Computed values

Nb2Se5 (I4/mmm)
functional: DFT (PBE)
N(E) within ~0.2 eV of EF: 0.545 states/eV per atom

In4AlBN6 (P3m1, no. 156), at a pressure of 4 GPa
functional: HSE06@PBE
computed lowest direct band-gap energy E_dir: 1.146 eV